Calculated properties

[Au(H<sub>2</sub>O)<sub>4</sub>]³⁺ + C<sub>3</sub>H<sub>4</sub>N<sub>2</sub> ⇌ [Au(C<sub>3</sub>H<sub>4</sub>N<sub>2</sub>)(H<sub>2</sub>O)<sub>3</sub>]³⁺ + H<sub>2</sub>O in water (ligand, in any protonation state: pyrazole) was studied in PBE0-D3(BJ)/SMD//B3LYP-D4 with no outer waters (remark: the same calculation in ωB97M-V/SMD missed its lab check; the method's mean absolute error on like measurements is 8.8 log units), where its log K for binding at 25 °C equals 16.9. the reaction [Co(H<sub>2</sub>O)<sub>6</sub>]²⁺ + NH<sub>2</sub>OH ⇌ [Co(NH<sub>2</sub>OH)(H<sub>2</sub>O)<sub>5</sub>]²⁺ + H<sub>2</sub>O in aqueous solution (ligand, in any protonation state: hydroxylamine) was studied in ωB97M-V/SMD//B3LYP-D4 with no outer waters (remark: this method missed its lab check; the method's mean absolute error on like measurements is 8.1 log units), where its log K for binding at 25 °C equals 0.9 and its ΔG° of reaction at 25 °C equals -4.9 kJ/mol. the substitution equilibrium [Au(H<sub>2</sub>O)<sub>4</sub>]³⁺ + Br⁻ ⇄ [AuBr(H<sub>2</sub>O)<sub>3</sub>]²⁺ + H<sub>2</sub>O in aqueous medium was studied in LC-ωPBE-D3(BJ)/SMD//B3LYP-D4 with no outer waters (remark: the same calculation in ωB97M-V/SMD missed its lab check; the method's mean absolute error on like measurements is 8.8 log units), where its log K for binding at 25 °C equals 26.6. Cl⁻ coordination to aqueous [HfCl<sub>5</sub>(H<sub>2</sub>O)]⁻ that releases H<sub>2</sub>O and forms [HfCl<sub>6</sub>]²⁻ was studied in PBE0-D3(BJ)/SMD//B3LYP-D4 with 12 explicit outer waters (remark: the same calculation in ωB97M-V/SMD missed its lab check; the method's mean absolute error on like measurements is 2.2 log units), where its log K for binding at 25 °C equals -6.9. [In(NH<sub>3</sub>)<sub>4</sub>(H<sub>2</sub>O)<sub>2</sub>]³⁺ + NH<sub>3</sub> ⇌ [In(NH<sub>3</sub>)<sub>5</sub>(H<sub>2</sub>O)]³⁺ + H<sub>2</sub>O in water was studied in PBE0-D3(BJ)/SMD//B3LYP-D4 with 12 explicit outer waters (remark: the same calculation in ωB97M-V/SMD missed its lab check; the method's mean absolute error on like measurements is 2.2 log units), where its log K for binding at 25 °C equals 3.3. Within r2SCAN-D4/SMD//B3LYP-D4 with 12 explicit outer waters, the formation of [Ir(NO<sub>3</sub>)(H<sub>2</sub>O)<sub>5</sub>]²⁺ from [Ir(H<sub>2</sub>O)<sub>6</sub>]³⁺ and NO<sub>3</sub>⁻ in aqueous solution with release of H<sub>2</sub>O (ligand, in any protonation state: nitrate) (remark: the same calculation in ωB97M-V/SMD missed its lab check; the method's mean absolute error on like measurements is 1.9 log units) is found to have a log K for binding at 25 °C of 1.2. Within ωB97M-V/SMD//B3LYP-D4 with 12 explicit outer waters plus a DLPNO-CCSD(T) correction found without them, [Al(H2O)6]³⁺(aq) + Cl⁻(aq) ⇌ [AlCl(H2O)5]²⁺(aq) + H2O (remark: the same calculation in ωB97M-V/SMD missed its lab check; the method's mean absolute error on like measurements is 2.3 log units) is found to have a log K for binding at 25 °C of -3.2. Within ωB97M-V/SMD//B3LYP-D4 with 12 explicit outer waters plus a DLPNO-CCSD(T) correction found without them, the aqueous equilibrium [Zn(H2O)6]²⁺ + HS⁻ ⇌ [Zn(HS)(H2O)4]⁺ + 2 H2O (ligand, in any protonation state: sulfide) (remark: the same calculation in ωB97M-V/SMD missed its lab check; the method's mean absolute error on like measurements is 2.3 log units) is found to have a log K for binding at 25 °C of 8.1. Within r2SCAN-D4/SMD//B3LYP-D4 with no outer waters, the reaction of [In(H<sub>3</sub>SiO<sub>4</sub>)(H<sub>2</sub>O)<sub>5</sub>]²⁺ with H<sub>3</sub>SiO<sub>4</sub>⁻ in water to give [In(H<sub>3</sub>SiO<sub>4</sub>)<sub>2</sub>(H<sub>2</sub>O)<sub>4</sub>]⁺ and H<sub>2</sub>O (ligand, in any protonation state: silicate) (remark: the same calculation in ωB97M-V/SMD missed its lab check; the method's mean absolute error on like measurements is 8.8 log units) is found to have a log K for binding at 25 °C of 15.0. the aqueous equilibrium [Cu(H2O)6]²⁺ + C10H12N2O8⁴⁻ ⇌ [Cu(C10H12N2O8)]²⁻ + 6 H2O (ligand, in any protonation state: ethylenediaminetetraacetate) was studied in PBE0-D3(BJ)/SMD//B3LYP-D4 with no outer waters (remark: the same calculation in ωB97M-V/SMD missed its lab check; the method's mean absolute error on like measurements is 8.8 log units), where its log K for binding at 25 °C equals 50.2. the formation of [Co(C<sub>3</sub>H<sub>3</sub>N<sub>2</sub>)(H<sub>2</sub>O)<sub>5</sub>]²⁺ from [Co(H<sub>2</sub>O)<sub>6</sub>]³⁺ and C<sub>3</sub>H<sub>3</sub>N<sub>2</sub>⁻ in aqueous solution with release of H<sub>2</sub>O (ligand, in any protonation state: imidazole) was studied in r2SCAN-D4/SMD//B3LYP-D4 with 12 explicit outer waters (remark: the same calculation in ωB97M-V/SMD missed its lab check; the method's mean absolute error on like measurements is 1.9 log units; a ligand is largely a radical, so the oxidation state is only formal), where its log K for binding at 25 °C equals 7.9. the substitution equilibrium [SnCl(H<sub>2</sub>O)<sub>5</sub>]³⁺ + Cl⁻ ⇄ [SnCl<sub>2</sub>(H<sub>2</sub>O)<sub>4</sub>]²⁺ + H<sub>2</sub>O in aqueous medium was studied in r2SCAN-D4/SMD//B3LYP-D4 with 12 explicit outer waters (remark: the same calculation in ωB97M-V/SMD missed its lab check; the method's mean absolute error on like measurements is 1.9 log units), where its log K for binding at 25 °C equals 2.8.